GGA-PBEsol gives iridium at the platinum position (IrPt) (next to 8 Pt and 4 W) in Ni1 Pt6 W1 (space group P4/mmm, No. 123) (1 out of 24) a mean density of states in a window of roughly ±0.4 eV centred on E_F of 1.088 states/eV per atom, a spin polarization near the Fermi level of -12.22 %, a net spin magnetic moment per cell of 2.251 Bohr magnetons and a largest local spin magnetic moment μ_spin of 0.372 Bohr magnetons.
LDA predicts that a thin film exposing the (010) face of Ga2 Nb3 Ti1 (thickness t ≈ 13 Å (ordered-cell indices), Al substitution at the outermost Ga sites) has a work function of 4.30 eV.
r²SCAN predicts that Y2ScN3 (space group P-3m1) has an electron effective mass of 0.22 m_e.
HSE predicts that the (010) surface of Ni2MoGe3 (space group Pmc21) (8.8 Å film) has a mean density of states in a window of roughly ±0.2 eV centred on E_F of 0.534 states/eV per atom.